DFT results

Crystal  Space group  System  Functional  Remark  Result
OH-terminated amorphous SiO2 (4.1 OH/nm²)  -  reaction OH* + CF3COOH → O2CCF3* + H2O (surface group's replacement), cell cross-section 1.45 nm² parallel to the surface  RPBE//r²SCAN+rVV10  not checked against measurements; one patch of a glass that a learned potential made  activation barrier (from the adsorbed state) 1.12 eV; transition-state energy (relative to the separated reactants) 1.03 eV; reverse barrier (from the adsorbed products) 0.97 eV
the gas-phase dissociation InMe2(NC4H8) → InMe(NC4H8) + CH3  -  ligand: pyrrolidino  B2GP-PLYP-D3(BJ)//ωB97X-D3(BJ)  not checked against measurements  bond dissociation energy at 0 K 2.66 eV
Cu interstitial in a-AlN  -  charge state +1, E_F at midgap, averaged over the lowest-energy site of each cell  r²SCAN+rVV10 on r²SCAN geometries  not checked against measurements; a learned potential made the glass  solution energy (against bulk Cu) 1.01 eV; solution energy (against a free Cu atom) -3.13 eV
4H-SiC  P63mc  interstitial O next to interstitial O, 4H polytype, charge 0, on the C site with 4 Si at 1.88 to 1.90 Å, atom: O with 1 C at 1.42 Å and 2 Si at 1.69 to 1.90 Å, part of the defect  DFT-r2SCAN  -  Bader charge of O (ground state) -1.48 e
reaction AlI⁻(g) → Al(g) + I⁻(g)  -  -  ωB97M-V//ωB97X-D3(BJ)  not checked against measurements  dissociation energy at 0 K 1.12 eV
initially clean InP(110) after adsorption of 5.4 Cl atoms per nm²  -  reaction 1/2 Cl2(g) → Cl(surface), simulation cell with a 1.47 nm² cross-section parallel to the surface  RPBE//r²SCAN+rVV10  r2SCAN+rVV10 missed its lab check on metals; a rebuilt layer, which a real surface needn't reach  mean reaction energy (from zero up to this coverage) -1.51 eV; mean reaction energy (from 4.1 per nm² up to this coverage) -1.31 eV
hcp Ru (11-22)[1-100] symmetric tilt grain boundary containing O  -  on a Ru site at a distance of 0.8 Å from the grain boundary plane, 1 solute atom per 0.95 nm² of boundary  DFT-r2SCAN  this method missed its lab check  segregation energy from an interstitial site in bulk Ru (negative if bound) -0.20 eV
Cu  Fm-3m  free-standing 1.15 nm diameter [110] nanowire, 23 atoms per repeat  PBEsol on rescaled r²SCAN geometries  this method missed its lab check on elements' work functions  work function 4.61 eV
gas-phase reaction Ir(acac)(CO)2 + H2 → IrH(CO)2 + Hacac  -  acac: acetylacetonato  CCSD(T)//PBE0-D3(BJ)  not checked against measurements  reaction enthalpy at 298 K 192.3 kJ/mol
unsupported 5-cation-layer Hf0.5Zr0.5O2 (111) slab cleaved from the monoclinic P21/c phase  -  hafnium and zirconium occupying alternate planes, 4 H2O added to each face of the 49 Å² cell  r²SCAN+rVV10  not checked against measurements; sensitive to the arrangement of H; the k-mesh can miss a band edge  electron affinity (from the bulk band edge, face with the higher vacuum level) 2.14 eV; electron affinity (from the bulk band edge, face with the lower vacuum level) 2.03 eV
the gas-phase dissociative ionization e⁻ + NiHF → NiF + H⁺ + 2 e⁻  -  -  B2GP-PLYP-D3(BJ)//ωB97X-D3(BJ)  not checked against measurements  thermochemical threshold energy at 0 K 15.93 eV
bixbyite diindium trioxide  -  nearest-neighbor H_i–Al_In pair, charge +1, C1 symmetry, local vibrational mode: the highest of 4, mainly a stretch of O-H  HSE06 at r²SCAN's lattice  rough, as the stretch pulls hard on its neighbours  harmonic wavenumber 3516 cm-1
amorphous InGaZnO4 surface at a coverage of 6.9 OH per nm²  -  Ga atom (bonded to 3 C, and to O of the surface) of intact adsorbed GaEt3, surface concentration Γ = 0.86 nm⁻²  r²SCAN ΔSCF on r²SCAN+rVV10 geometries  its lab check passed, but had no case like this; one small patch, and a learned potential made the glass; the surface is metastable, as it has a lower form  core-level Ga 2p3/2 binding-energy shift (relative to the substrate's own line) -0.91 eV; initial-state part of the Ga 2p3/2 shift (relative to the substrate's own line) -0.81 eV; final-state (screening) part of the Ga 2p3/2 shift (relative to the substrate's own line) -0.10 eV
LiLaBi2  P4/nmm  r2SCAN structure  r²SCAN + SOC  without dispersion, so weakly bound layers or chains may lie too far apart  product ρλ of resistivity and mean free path (constant mean free path, along a) 34.2 ×10⁻¹⁶ Ω m²; product ρλ of resistivity and mean free path (constant mean free path, along c) 276 ×10⁻¹⁶ Ω m²; product ρλ of resistivity and mean free path (constant mean free path, from the conductivity's mean over directions) 48.3 ×10⁻¹⁶ Ω m²
reaction cyclo[C(CH3)(SiCl2)CHCHCHCH]* → (MeCp)* + SiCl2* on Si-terminated ZrSi2(021) (axes c < a < b)  -  -  optB88-vdW//rev-vdW-DF2  the same calculation in rev-vdW-DF2 missed its lab check  activation barrier from the adsorbed reactant 0.69 eV
elemental magnesium  P6_3/mmc  glide on (10-10) with slip vector 1/3[-12-10]  DFT-r2SCAN  not checked against measurements  unstable stacking fault energy (relaxed only along the normal) 238 mJ/m²; fraction of the slip at the energy's maximum (relaxed only along the normal) 0.5; greatest restoring stress (relaxed only along the normal) 2.51 GPa
hydroxylated monoclinic ZrO2(-111), with 4.5 bridging OH per nm²  -  reaction OH* + aniline → NHPh* + H2O, 1.33 nm² cell, gas at 10 Pa  transition-state theory on HSE06-D3(BJ)//r²SCAN+rVV10  not checked against measurements  Arrhenius activation energy of desorption of the gaseous product (250 °C) 1.14 eV; log10 of the rate constant of desorption of the gaseous product in s⁻¹ (250 °C) 5.9
the gas-phase oxidative addition Ru(C6H6) + H2O → RuH(C6H6)(OH)  -  -  ωB97X-D3(BJ)  -  O-H distance (broken bond, in the product) 2.47 Å; O-H Mayer bond order (broken bond, in the product) 0.02; Ru-O distance (new bond in the product) 1.91 Å; Ru-O Mayer bond order (new bond in the product) 0.94; Ru-H distance (new bond in the product) 1.61 Å; Ru-H Mayer bond order (new bond in the product) 0.92
single Mo atom on Se-deficient freestanding monolayer 1T-PtSe2, one Se atom removed from the top surface  -  -  r²SCAN+rVV10  not checked against measurements; from below, a trap on the path costs more to leave; assumes that the spin changes freely  barrier to pass through the sheet from where it lands (from above) 2.75 eV; barrier to pass through the sheet from where it lands (from below) 0.22 eV
(100) HfF4  -  reaction Hf* + 4 F* + THF(g) → Hf vacancy + HfF4(THF)(g) at a top Hf atom (originally bonded to 6 F), simulation cell with a 1.52 nm² cross-section parallel to the surface  HSE06-D3(BJ)//r²SCAN+rVV10  not checked against measurements  overall reaction energy per atom removed 2.26 eV
AlN(10-10), with one NH2 on each top Al and one H on each top N  -  band of the bend of NH bonded to three Al (the 3rd highest in wavenumber of 3 such; 2 modes per cell) at the reacting site after the step N-H* + HfCl4 → N-HfCl3* + HCl, 0.9 nm² cell  rev-vdW-DF2  not checked against measurements; the product may have lower forms  infrared intensity (per cell, field normal to the surface) 7.5 km/mol
otherwise clean Si(001)-2×1  -  band of the bend of GeH bonded to three Si (2 modes per cell) at the reacting site before the step Cl* + H* → HCl(g) (at the two atoms of one dimer (Si-Cl and Ge-H)), 2.4 nm² cell  r²SCAN+rVV10  -  harmonic wavenumber (intensity-weighted mean) 557 cm-1; harmonic wavenumber with D in place of H 396 cm-1
columbium  Im-3m  O_i, O2 partial pressure of 1 bar, provided no compound precipitates  DFT-r2SCAN  this method missed its lab check on heats of solution; beyond the dilute limit, so only a formal value  log10 of the solubility in O atoms per host atom (100 °C) 54.1; log10 of the solubility in O atoms per host atom (400 °C) 28.2; log10 of the solubility in O atoms per host atom (800 °C) 16.2
the gas-phase reaction PMe → P + Me  -  -  ωB97M-V//PBE0-D3(BJ)  -  bond dissociation enthalpy at 298 K 276.5 kJ/mol; Gibbs energy of reaction at 298 K and 1 bar 242 kJ/mol; Gibbs energy of reaction at 500 K and 1 bar 219 kJ/mol; Gibbs energy of reaction at 700 K and 1 bar 194 kJ/mol